Q: What does HSE06 give for C on Si's site next to interstitial C in diamond cubic Si in Fd-3m (charge 0, spin 1, about D2d symmetry, nucleus: Si with 4 Si at 2.35 Å, 5.49 Å from the atom with the most spin, mean of 8 alike) (remark: the isotropic part lacks core polarization)?
A: The isotropic ²⁹Si hyperfine coupling a is -6.31 MHz and the axial ²⁹Si hyperfine coupling b (A∥ = a + 2b) is -0.60 MHz.

Q: What does r2SCAN with semicore states give for an O atom (bonded to 2 In and 1 Ga at 1.82 to 2.11 Å) (the lower in coupling of 2 such) in InGaZnO4 (amorphous, low density, 4.75 g/cm³) (pristine structure from quench run 5) (remark: such values missed their lab check; a learned potential made the glass)?
A: The quadrupole coupling C_Q of ¹⁷O is 3.84 MHz.

Task: estimate the r2SCAN + T-matrix and Boltzmann transport result for Fe on Si's site in 4H-SiC in P63mc (4H polytype, hexagonal (h) Si site, charge +1, 1 unpaired electron, no free-carrier scattering, 1e20 defects/cm³, averaged over directions) (remark: this method missed its lab check on dopants that give free carriers; the defect's scattering is probably a little low; leaves out scattering by the defect's spin or reorientation).
Answer: lattice thermal conductivity at 300 K (free paths limited by boundaries to 20 nm) 25.0 W/(m K), lattice thermal conductivity at 300 K (free paths limited by boundaries to 100 nm) 54.3 W/(m K) and lattice thermal conductivity at 300 K (free paths limited by boundaries to 1000 nm) 109 W/(m K)

Task: estimate the rev-vdW-DF2 result for Hf in place of one Mo atom 1.7 Å below the Si-terminated hexagonal MoSi2(10-11) surface (remark: this method missed its lab check on pure metals).
Answer: substitution energy (Hf taken from solid Hf, Mo returned to solid Mo) -0.41 eV and segregation energy (from the like site 4.6 Å deep, negative if this site is favored) -0.57 eV

Task: estimate the ωB97X-D3(BJ) result for the bimolecular gas-phase exchange AlCl3 + SiH2I2 → AlCl2I + SiH2ClI.
Answer: activation entropy at 298 K and 1 bar (from separated reactants, singlet path) -170.4 J/(mol K) and zero-point contribution to the activation enthalpy (from separated reactants, singlet path) 3.1 kJ/mol

Task: estimate the rev-vdW-DF2 result for solid Zr(C12H17)(C7H7) (C12H17 has SMILES C=C[CH-]C1=CCC2CC1C2(C)C, C7H7 has SMILES C1=CC=C[CH-]C=C1) (molecular crystal, space group P212121, 4 formula units per primitive cell, an ordered model of a disordered crystal).
Answer: mean Zr-C bond length 2.433 Å, shortest intermolecular H-H contact 1.97 Å, shortest intermolecular C-H contact 2.58 Å, shortest intermolecular C-C contact 3.52 Å and shortest intermolecular Zr-C contact 4.38 Å

Q: What does scalar-relativistic Hartree-Fock give for an isolated pair of neutral P and As atoms (lowest electronic state found, relative to the separate atoms) (remark: not checked against measurements)?
A: The interaction energy (0.5 Å apart) is 1000.0 eV, the interaction energy (0.6 Å apart) is 562.6 eV, the interaction energy (0.7 Å apart) is 322.6 eV, the interaction energy (0.8 Å apart) is 196.9 eV, the interaction energy (0.9 Å apart) is 126.8 eV and the interaction energy (1 Å apart) is 84.24 eV.

Q: What does rev-vdW-DF2 give for the reaction Ni(tmeda)Cl2(g) + 5/2 AlH(CH3)2(g) → NiAl(s) + 5/6 Al(CH3)3(g) + 2/3 AlCl3(g) + tmeda(g) + 5/2 CH4(g) (tmeda: tetramethylethylenediamine) (remark: this method missed its lab check, putting depositions too far uphill)?
A: The electronic reaction energy is -5.47 eV, the reaction free energy with each gas at 1 bar (200 °C) is -5.97 eV, the reaction free energy with each gas at 1 bar (300 °C) is -6.10 eV and the reaction free energy with each gas at 1 bar (400 °C) is -6.23 eV.

Q: What does r2SCAN give for Al_Si in zircon-type HfSiO4?
A: The distance from the Al atom to its nearest neighbour, O (charge 0) is 1.70 Å, the displacement of the Al atom from the lattice site (charge 0) is 0.14 Å, the distance from the Al atom to its nearest neighbour, O (charge -1) is 1.73 Å and the displacement of the Al atom from the lattice site (charge -1) is 0.00 Å.

Task: estimate the ωB97M-V/SMD//B3LYP-D4 result for the aqueous-phase reaction between HCl and Sn(OH)3(OIn(OH)2(H2O)) producing InCl(OH)2(H2O) and Sn(OH)4 (1 M in pure H2O, no dissociation, no explicit solvent waters) (remark: checked against only a few measurements).
Answer: Gibbs energy of reaction at 25 °C -90.9 kJ/mol and electronic energy of reaction -72.3 kJ/mol

Q: What does r2SCAN+rVV10 give for one H2O molecule in a-Si:H with 10 at.% H (H12Si108 model) (in the bottleneck ring (10 Si) of one supercell, centered 1.92 Å from the nearest atom of the undistorted network, nearest contact 1.86 Å (O–Si)) (remark: a learned potential made the glass; for the intact gas, which may also react with the glass; the gas is partly an ion, which semilocal DFT favours; a lower path may be missing)?
A: The length of the hop over the barrier is 4.5 Å, the largest net move of an atom of the glass in the hop over the barrier is 0.3 Å, the barrier of that single hop from its shallower side (at coarser settings) is 0.59 eV and the barrier of that single hop from its deeper side (at coarser settings) is 2.24 eV.

Q: What does r2SCAN+rVV10 give for SiMe(NMe2)3 adsorbed on α-cristobalite SiO2(101) with 4.9 single silanols per nm² (undissociated, 0.61 molecules/nm²) (remark: this method missed its lab check)?
A: The adsorption energy (negative if bound) is -1.04 eV.

Q: What does RPBE//rev-vdW-DF2 give for the CHOH* fragmentation step giving CH* + OH* on an IrAl(110) slab with an Al/Ir mixed termination (remark: not checked against measurements)?
A: The reaction energy (each species adsorbed separately) is 0.07 eV.

Task: estimate the PBEsol result for a vacant Al site on the (110) surface of tetragonal D0_22 Al3Ti with Al termination (unreconstructed surface, lowest-energy termination) (remark: not checked against measurements).
Answer: effective formation energy (against the bulk, stoichiometric crystal at 300 °C) 1.35 eV

Task: estimate the HSE06 ΔSCF result for an O atom (bonded to 4 Hf at 2.01 to 2.80 Å; 2.6 Å into the amorphous HfO2 from the interface) in a stack of amorphous HfO2/amorphous InGaZn4O7 heterostructure (remark: atoms' shifts narrowly missed their lab check; one small model of the interface; includes this model's interface dipole).
Answer: core-level O 1s binding-energy shift (relative to the mean line inside the amorphous InGaZn4O7) -0.85 eV

Q: What does HSE06 on r2SCAN+rVV10 geometries give for Cd-doped wurtzite ZnO with Cd on 41.7% of cation sites (stress-free, single Zn28Cd20O48 special quasirandom structure, lowest-barrier path found without constraints for polarization reversal in 48 formula units) (remark: not checked against measurements)?
A: The switching barrier is 47.3 meV per formula unit.

Q: What does r2SCAN give for interstitial oxygen in amorphous indium zinc oxide (In:Zn = 1:2) (peroxide dumbbell when relaxed at charge 0, O–In bonds of 2.23/2.32 Å at one end and 2.19/2.29/2.41 Å at the other) (remark: a learned potential made the glass; not checked against measurements, and a related check on crystals missed; the RPA puts such levels lower in energy; one site in one model)?
A: The transition level below conduction band (0/-2) is 0.58 eV.

Q: What does scalar-relativistic MP2 give for an isolated Mn⁰–Cd⁰ atom pair (lowest potential curve found, separated-atom asymptote set to zero) (remark: not checked against measurements)?
A: The interaction energy (0.3 Å apart) is 7755.9 eV, the interaction energy (0.35 Å apart) is 5217.9 eV, the interaction energy (0.4 Å apart) is 3639.1 eV, the interaction energy (0.45 Å apart) is 2622.0 eV, the interaction energy (0.5 Å apart) is 1938.2 eV and the interaction energy (0.6 Å apart) is 1043.9 eV.

Task: estimate the r2SCAN+rVV10 result for antipolar orthorhombic Pbca Hf0.5Zr0.5O2 with an yttrium cation fraction of 18.8% and a compensating oxygen-vacancy concentration of 4.69% of O sites (unstressed, disorder represented by a single Hf13Zr13Y6O61 quasirandom cell) (remark: the antipolar phase is strongly distorted; a more distorted form of the stress-free antipolar phase is lower).
Answer: effective coordination number of Y 6.6, mean bond length of Y 2.290 Å, effective coordination number of Hf 6.5, mean bond length of Hf 2.128 Å, effective coordination number of Zr 6.6 and mean bond length of Zr 2.141 Å

Q: What does rev-vdW-DF2 give for one Pt-for-Al substitution 5.3 Å deep in Al3Ta(110) with Al termination?
A: The height of Pt above the clean surface's top atoms is -5.37 Å, the displacement of Pt from the lattice site is 0.03 Å, the distance from Pt to the nearest Al is 2.64 Å, the distance from Pt to the nearest Ta is 2.92 Å, the Bader charge of Pt is -2.69 e and the largest displacement of a host atom is 0.12 Å.

Task: estimate the HSE06 on r2SCAN geometries result for an In atom (bonded to 6 O; 3.74 Å from the defect) at interstitial H (charge +1; as a hydroxyl; nearest metals Zn at 2.5 Å, Zn at 2.5 Å, Zn at 2.5 Å, Zn at 2.6 Å and Zn at 2.7 Å) in amorphous In-Zn-O with In:Zn = 1:3 (remark: such values missed their lab check, which had only other elements; a learned potential made the glass).
Answer: quadrupole coupling C_Q of ¹¹⁵In -216 MHz

Task: estimate the PBEsol ΔSCF on r2SCAN+rVV10 geometries result for a surface Co atom (bonded to 7 Si, and to Ga of the adsorbate; 0.6 Å below the adsorbate-free surface's top heavy atom) beside reacted GaEt3 (split into C4H10Ga (on Co and Si) and C2H5 (on Si)) on clean Si-Co-Si trilayer-terminated CoSi2(111) (0.91 nm⁻² coverage) (remark: its lab check passed, but had no case like this; its calibration, in a metal, may not carry over; other products may be lower).
Answer: core-level Co 2p3/2 binding energy (from the Fermi level, calibrated to one measured line) 778.38 eV

Q: What does HISS give for an O vacancy next to 2 substitutional N on 2 neighboring O sites, near the interface of amorphous HfO2 on amorphous In2O3 (0.6 Å from interface 1 on the amorphous In2O3 side) (remark: one site in one model; one charge is only metastable; the glass itself may hold the carrier; includes a wider rearrangement of the stack; the same calculation in HSE06 missed its lab check)?
A: The transition level above valence band of amorphous In2O3 (+1/0) is 3.40 eV.

Q: What does PBEsol give for AlN constrained to the flat-layered hexagonal structure with In (25% of total cations) segregated to every second cation layer along [0001] (Al36In12N48 supercell, cell shape and volume relaxed to zero stress) (remark: not checked against measurements)?
A: The energy relative to the wurtzite phase is 346.6 meV per formula unit.

Task: estimate the transition-state theory on rev-vdW-DF2//r2SCAN+rVV10 result for the reaction C3H9Si* + H2O → C3H10OSi + H* at a full inhibitor layer of hexamethyldisilazane (bound by SiMe3(NHSiMe3) + H* → SiC3H9* + SiC3H11N; 2.5 per nm²) on amorphous HfO2 surface with an OH density of 6.7 nm⁻² (supercell area 1.19 nm², p_gas = 10 Pa) (remark: r2SCAN+rVV10 missed its lab check on layers' densities and losses; one patch of a glass that a learned potential made; with estimated vibrations).
Answer: log10 of the net rate per site in s⁻¹, ignoring competing reactions (150 °C) -14.0, log10 of the net rate per site in s⁻¹, ignoring competing reactions (250 °C) -11.3, log10 of the net rate per site in s⁻¹, ignoring competing reactions (350 °C) -9.4 and log10 of the net rate per site in s⁻¹, ignoring competing reactions (450 °C) -8.0

Q: What does harmonic transition-state theory on r2SCAN+rVV10//rev-vdW-DF2 give for the reaction AlH3* + CuI* → AlH3I* + Cu* on Cu(111) (remark: the same calculation in rev-vdW-DF2 missed its lab check on barriers; a bond is so stretched that an adsorbate may be little more than its pieces; close to its periodic image, so may depend on the cell's size; the barrier may be too low, as DFT didn't follow the whole path; no saddle was found on the path)?
A: The log10 of the backward rate constant in s⁻¹ (300 °C, per site at unit coverages) is 12.1.

Task: estimate the LDA result for wurtzite AlN with Ca on 16.7% of the cation sites and Ti on 16.7% of the cation sites ((0001) film at +1% biaxial strain, one quasi-random Al32Ca8Ti8N48 cell) (remark: the same calculation in r2SCAN+rVV10 missed its lab check).
Answer: optical permittivity perpendicular to c 5.64 and optical permittivity along c 5.89

Task: estimate the harmonic transition-state theory on RPBE//rev-vdW-DF2 result for the dissociation step *cyclo[C(CH2CH3)(SiCl3)CHCHCHCH] → *EtC5H4 + *SiCl3 on Ni2Si(100) (δ phase, Ni-terminated, axes b < a < c) (remark: only an estimate, as no saddle converged).
Answer: log10 of the forward rate constant in s⁻¹ (200 °C) 1.8, log10 of the forward rate constant in s⁻¹ (300 °C) 4.0, log10 of the forward rate constant in s⁻¹ (400 °C) 5.6, log10 of the backward rate constant in s⁻¹ (300 °C, per site at unit coverages) -6.1 and log10 of the reaction probability per collision from the gas (300 °C) -12.3

Q: What does ωB97M-V/SMD//B3LYP-D4 give for the aqueous cleavage of the Si-N bond of Si(NH2)3-NHBH2 (a cluster model of SiBN) by H3PO4 (3 further explicit waters, etchant at 1 mol/L, associative path) (remark: this method missed its lab check)?
A: The electronic energy of the reactant complex relative to the separated reactants is -77.1 kJ/mol, the electronic energy of the first transition state relative to the separated reactants (Si-O forms and H transfer) is -55.5 kJ/mol, the electronic energy of the first intermediate relative to the separated reactants (adduct) is -163.1 kJ/mol, the electronic energy of the second transition state relative to the separated reactants (H transfer) is -52.5 kJ/mol, the electronic energy of the second intermediate relative to the separated reactants (adduct) is -66.3 kJ/mol and the electronic energy of the third transition state relative to the separated reactants (Si-N breaks) is -60.4 kJ/mol.

Task: estimate the transition-state theory on rev-vdW-DF2//r2SCAN+rVV10 result for the reaction N-H* + Hf(NMe2)4 → N-Hf(NMe2)3* + HNMe2 (Hf(NMe2)4 = tetrakis(dimethylamido)hafnium) at a full inhibitor layer of butanoic acid (bound by nPrCOOH + NH2* → C4H7O2* + NH3; 4.3 per nm²) on NH2/NH-terminated amorphous Si3N4 (4.3 NH2/nm², 4.3 NH/nm²) (supercell area 1.16 nm², p_gas = 10 Pa) (remark: not checked against measurements; from a constrained structure, not a true saddle; its edge-sharing tetrahedra may be unusually reactive; one patch of a glass that a learned potential made; the slab has a lower form; with estimated vibrations).
Answer: log10 of the rate constant of the reaction from the adsorbed state in s⁻¹ (250 °C) -41.1

Q: What does r2SCAN give for Th3P4-type La3Te4 (r2SCAN lattice parameters and atomic positions) (remark: without dispersion, so weakly bound layers or chains may lie too far apart)?
A: The ballistic conductance per area (across the (001) plane) is 0.247 ×10¹⁵ S/m², the ballistic conductance per area (across the (110) plane) is 0.251 ×10¹⁵ S/m² and the ballistic conductance per area (across the (111) plane) is 0.263 ×10¹⁵ S/m².

Q: What does r2SCAN-D4/SMD//B3LYP-D4 give for the aqueous cleavage of the Ge-Ge bond of GeH2(GeH3)-GeH3 (a cluster model of germanium) by HF with HCl (3 further explicit waters, etchant at 1 mol/L, its parts already together, direct path with no adduct) (remark: this method missed its lab check; the change with temperature is unreliable; ωB97M-V's barriers for Ge and SiGe are far above those from measured etch rates)?
A: The log10 of the Eyring rate per bond in s⁻¹ (80 °C, 1 mol/L of preassociated etchant) is -11.1.